First-principles data

Si₅C₃ (space group P3m1, trigonal), neutral C-on-Si antisite defect (C_Si) (site 5 of 5), 32-atom cell, Si-rich by GGA-PBEsol -> defect formation energy 3.04 eV
AlMn₂Si(100) slab (space group I4/mmm, tetragonal), 3.7 Å film by r²SCAN -> mean nearest-neighbour distance 2.532 angstrom, extent of the slab's atomic coordinates along the surface normal 2.498 angstrom, shortest interatomic distance d_min 2.484 angstrom